| Formula | Symmetry | Method | Result |
|---|---|---|---|
| Cu4NiTiSe4 | C2, #5 | r2SCAN+rVV10 | volume 17.5 Å³/atom |
| vysotskite (PdS) | - | DFT (PBE) | magnetic moment 0.00 μB/atom |
| Y2PtI2 | P-3m1, #164 | r2SCAN+rVV10 | formation energy -1.42 eV/atom |
| OsO2F | C2/c, #15 | r2SCAN+rVV10 | density 7.91 g/cm³; cohesive energy 5.07 eV/atom; states at Fermi level 0.411 per eV per atom |
| TlCu2Br3 | Cmc21, #36 | r2SCAN+rVV10 | bulk modulus 23 GPa |
| B1 ThAs | - | r2SCAN+rVV10 | shear modulus 51.6 GPa; Young's modulus 134 GPa |
| CsMnWBr6 | F-43m, #216 | r2SCAN+rVV10 | formation energy -0.93 eV/atom |
| CrVO3 | R-3, #148 | r2SCAN+U | density 5.05 g/cm³; energy above competing phases 0 meV/atom |